Simulation summary

With DFT-PBE, we obtain for neutral oxygen in an interstitial position (O<sub>i</sub>) in fcc Cu (periodic cell with 27 atoms) (remark: doubtful: the result may have an error that comes from the set-up or the analysis) a D(E) averaged from about 0.4 eV below to about 0.4 eV above E<sub>F</sub> of 0.282 states/eV per atom.
Calculations on a neutral Sb-on-Pd antisite in sudburyite (PdSb) in P63/mmc (32-atom cell) with DFT-PBEsol yield a D(E) averaged from about 0.4 eV below to about 0.4 eV above E<sub>F</sub> of 0.449 states/eV per atom.
Calculations on a neutral Co-on-Al antisite (site 1 of 3) in Al3FeCo2Ni2 in I4mm (32-atom cell) with DFT-PBE yield a D(E) averaged from about 0.4 eV below to about 0.4 eV above E<sub>F</sub> of 0.644 states/eV per atom, a spin polarization ratio near the Fermi energy of -28.94 %, a total spin magnetic moment of the cell of 22.29 μB and a largest atomic spin magnetic moment of 2.747 μB.
With r2SCAN+D3(BJ), we obtain for trigonal TaSnSe<sub>4</sub> in #164 a D(E) averaged from about 0.4 eV below to about 0.4 eV above E<sub>F</sub> of 0.304 states/eV per atom.
Calculations on orthorhombic Ti<sub>2</sub>CoAl<sub>3</sub> in #25 with DFT-r2SCAN yield a D(E) averaged from about 0.4 eV below to about 0.4 eV above E<sub>F</sub> of 0.624 states/eV per atom, a spin polarization ratio near the Fermi energy of -2.80 % and a largest atomic spin magnetic moment of 1.341 μB.
With DFT-PBEsol, we obtain for a neutral vacancy on the niobium sublattice (VNb) in tetragonal BaSrNb<sub>2</sub>O<sub>6</sub> in #123 (periodic cell with 30 atoms) a D(E) averaged from about 0.4 eV below to about 0.4 eV above E<sub>F</sub> of 0.107 states/eV per atom.
With DFT-PBEsol, we obtain for selenium incorporated on the phosphorus sublattice (SeP) in rhombohedral GaAlPSb in #160 (on 1 of 7 sublattice sites) (remark: doubtful) a D(E) averaged from about 0.4 eV below to about 0.4 eV above E<sub>F</sub> of 0.124 states/eV per atom.
With DFT (LDA), we obtain for trigonal TiMoS<sub>2</sub>Se<sub>2</sub> in #156 a D(E) averaged from about 0.4 eV below to about 0.4 eV above E<sub>F</sub> of 0.288 states/eV per atom.
Calculations on orthorhombic Mg<sub>5</sub>Al<sub>2</sub>Zn in #38 with DFT-PBE yield a D(E) averaged from about 0.4 eV below to about 0.4 eV above E<sub>F</sub> of 0.401 states/eV per atom and a largest normal-mode wavenumber at the simulation cell's Brillouin-zone center of 295.9 cm-1.
With r2SCAN+rVV10, we obtain for boron incorporated on the carbon sublattice (BC) (site 1 of 4) in monoclinic Nb<sub>2</sub>CN in #6 (25% B-doped) a D(E) averaged from about 0.4 eV below to about 0.4 eV above E<sub>F</sub> of 0.327 states/eV per atom.
With vdW-DF-cx, we obtain for pyrite-type PtBi2 in Pa-3 a D(E) averaged from about 0.4 eV below to about 0.4 eV above E<sub>F</sub> of 0.374 states/eV per atom.
With rSCAN, we obtain for a neutral vacancy on the nitrogen sublattice (VN) in rhombohedral Ti<sub>2</sub>CN in #166 (periodic cell with 28 atoms) a D(E) averaged from about 0.4 eV below to about 0.4 eV above E<sub>F</sub> of 0.291 states/eV per atom.
Calculations on copper on a lattice site (CuCo) in fcc Co (on 1 of 27 sublattice sites) with DFT-PBE yield a D(E) averaged from about 0.4 eV below to about 0.4 eV above E<sub>F</sub> of 1.081 states/eV per atom, a spin polarization ratio near the Fermi energy of -70.41 %, a total spin magnetic moment of the cell of 43.39 μB and a largest atomic spin magnetic moment of 1.757 μB.
Calculations on a neutral vacancy on the gold sublattice (VAu) (site 1 of 2) in tetragonal PdAu<sub>3</sub> in #139 (periodic cell with 32 atoms) with DFT-r2SCAN yield a D(E) averaged from about 0.4 eV below to about 0.4 eV above E<sub>F</sub> of 0.311 states/eV per atom.
Calculations on monoclinic AgPdZn<sub>2</sub> in #10 with LAK yield a D(E) averaged from about 0.4 eV below to about 0.4 eV above E<sub>F</sub> of 0.265 states/eV per atom.
Calculations on zinc incorporated on the copper sublattice (ZnCu) in tetragonal IrCuAl<sub>4</sub> in #97 (on 1 of 4 sublattice sites) with BLYP yield a D(E) averaged from about 0.4 eV below to about 0.4 eV above E<sub>F</sub> of 0.409 states/eV per atom.
With DFT-PBEsol, we obtain for orthorhombic Y<sub>2</sub>Fe<sub>3</sub>CoB<sub>4</sub> in #21 a D(E) averaged from about 0.4 eV below to about 0.4 eV above E<sub>F</sub> of 0.685 states/eV per atom, a spin polarization ratio near the Fermi energy of -14.80 %, a largest atomic spin magnetic moment of 0.400 μB and an YCo<sub>2</sub>B<sub>2</sub>–YFe<sub>2</sub>B<sub>2</sub> mixing energy (I4/mmm endmembers as reference) of -1.915 meV atom⁻¹.
With DFT-r2SCAN, we obtain for Li substituting for Cu in SrCu2As2 in I4/mmm (1 in 10) a D(E) averaged from about 0.4 eV below to about 0.4 eV above E<sub>F</sub> of 0.318 states/eV per atom.
With LDA (VWN), we obtain for Sb substituting for Te in PtTe in R-3m (25% Sb) a D(E) averaged from about 0.4 eV below to about 0.4 eV above E<sub>F</sub> of 0.490 states/eV per atom.
Calculations on CuAu7 in Fm-3m with DFT-r2SCAN yield a D(E) averaged from about 0.4 eV below to about 0.4 eV above E<sub>F</sub> of 0.297 states/eV per atom.
With SCAN, we obtain for a neutral vacancy on the vanadium sublattice (v<sub>V</sub>) in hexagonal MoVS<sub>4</sub> in #187 (periodic cell with 24 atoms) a D(E) averaged from about 0.4 eV below to about 0.4 eV above E<sub>F</sub> of 0.261 states/eV per atom, a spin polarization ratio near the Fermi energy of -4.76 %, a total spin magnetic moment of the cell of 0.209 μB and a largest atomic spin magnetic moment of 0.082 μB.
Calculations on iron incorporated on the niobium sublattice (FeNb) in trigonal NbWS<sub>2</sub>Se<sub>2</sub> in #156 (on 1 of 4 sublattice sites) with GFN1-xTB (tight binding) yield a D(E) averaged from about 0.4 eV below to about 0.4 eV above E<sub>F</sub> of 0.338 states/eV per atom.
With r2SCAN+rVV10, we obtain for a neutral vacancy on the rhenium sublattice (VRe) in hexagonal ReRuB<sub>4</sub> in #187 (periodic cell with 24 atoms) a D(E) averaged from about 0.4 eV below to about 0.4 eV above E<sub>F</sub> of 0.302 states/eV per atom.
Calculations on arsenic incorporated on the silicon sublattice (AsSi) (site 1 of 5) in monoclinic Pt<sub>8</sub>GeSi<sub>7</sub> in #6 (14.3% As-doped) with DFT-r2SCAN yield a D(E) averaged from about 0.4 eV below to about 0.4 eV above E<sub>F</sub> of 0.271 states/eV per atom.